First-principles data

At the DFT (r2SCAN) level, monoclinic La₂IrAg (#11) shows an average distance between Ir and its 9 nearest neighbours of 3.066 Å.